Calculated properties

tetragonal MgHgSn₂P₄ in No. 82 | the study of doping limits (r2SCAN, against HSE06's band edges) | n-type doping limit below the conduction-band bottom -0.36 eV | p-type doping limit above the valence-band top 0.61 eV